Calculated properties

| crystal | case | functional | result |
|---|---|---|---|
| rearranged form of bare β-Ga2O3(010) | recoil ejection of O from the surface, kick along the outward normal to the O atom, which has 3 O-Ga bonds to the surface and lies 1.53 Å below the highest atom, 1.37 nm² cell at 0 K, one trajectory after a recoil of 8.658 eV | r2SCAN molecular dynamics | restoring force on the oxygen atom at t = 5.49 fs 7.36 eV/Å; restoring force on the oxygen atom at t = 12.27 fs 4.97 eV/Å; restoring force on the oxygen atom at t = 21.73 fs 1.90 eV/Å; restoring force on the oxygen atom at t = 36.92 fs 1.00 eV/Å; restoring force on the oxygen atom at t = 56.79 fs 0.37 eV/Å; restoring force on the oxygen atom at t = 77.79 fs 0.35 eV/Å |
| aminated monoclinic HfO2(001), with 3.8 bridging NH2 and 3.8 bridging OH per nm² | recoil ejection of O from the surface, kick along the outward normal to the O atom, which has 3 O-Hf bonds to the surface and lies 2.63 Å below the highest atom, 1.06 nm² cell at 0 K, one trajectory after a recoil of 12.42 eV | r2SCAN molecular dynamics | restoring force on the oxygen atom at t = 42.02 fs 1.39 eV/Å; restoring force on the oxygen atom at t = 51.02 fs 1.01 eV/Å; restoring force on the oxygen atom at t = 63.02 fs 0.42 eV/Å; restoring force on the oxygen atom at t = 75.02 fs 0.29 eV/Å |
| reconstructed (001) facet of bare monoclinic ZrO$_2$ | recoil ejection of O from the surface, kick along the outward normal to the O atom, which has 3 O-Zr bonds to the surface and lies 1.62 Å below the highest atom, 1.07 nm² cell at 0 K, one trajectory after a recoil of 12.44 eV | r2SCAN molecular dynamics | restoring force on the oxygen atom at t = 40.57 fs 1.92 eV/Å; restoring force on the oxygen atom at t = 50.78 fs 1.29 eV/Å; restoring force on the oxygen atom at t = 62.64 fs 0.86 eV/Å; restoring force on the oxygen atom at t = 78.47 fs 0.55 eV/Å; restoring force on the oxygen atom at t = 96.2 fs 0.22 eV/Å |